Computed values

At the LDA (VWN) level, Ta₂Te (P4/nmm, No. 129) shows a density of states N(E) averaged over approximately E_F ± 0.2 eV of 0.733 states/eV per atom.